DFT results

Within r²SCAN, Sb substituting for Nb in NbCrN (space group P4/nmm) (1 in 8) is found to have a mean density of states in a window of roughly ±0.4 eV centred on E$_F$ of 0.430 states/eV per atom.

YCuIn$_5$ (space group P4/mmm) was studied in N12, where its mean density of states in a window of roughly ±0.4 eV centred on E$_F$ equals 0.437 states/eV per atom.

Within WC, Hf$_2$TiTaN (space group P4/mmm) is found to have a mean density of states in a window of roughly ±0.4 eV centred on E$_F$ of 0.743 states/eV per atom.

Within HSEsol, ordered NbAs$_{0.125}$P$_{0.875}$ (space group Amm2) is found to have a mean density of states in a window of roughly ±0.4 eV centred on E$_F$ of 0.156 states/eV per atom.